First-principles data

compound; symmetry; case; functional; remark; result
Au5AgSb; P4/mmm; neutral Ag vacancy, 28-atom cell; r2SCAN; -; "average outward displacement of the defect's nearest neighbors -0.058 Å; maximum atomic displacement in the host lattice 0.083 Å"
SSe₅Sn₅; C2/m; -; PET-MAD-S 1.6 (machine-learned potential); -; "isotropic shear modulus μ (Hill approximation) 20.67 GPa; polycrystalline Young's modulus (Hill) 53.60 GPa; ν_H 0.297; speed of sound (longitudinal, polycrystalline) 3.548 km/s; polycrystalline transverse sound velocity 1.907 km/s; Debye temperature Θ_D from the average sound velocity 211.1 K"
InNNi₃; Pm3̄m; Al dopant on an In site, 1/8 substitution; PET-OMat-S (machine-learned potential); -; substitution energy E_sub -0.74 eV
IrNb₃Pt₂ (110) surface; P4/mmm; 7.9-Å-thick slab; vdW-DF-C09; doubtful: it includes the strain energy of another functional's geometry; surface energy 3.21 J/m^2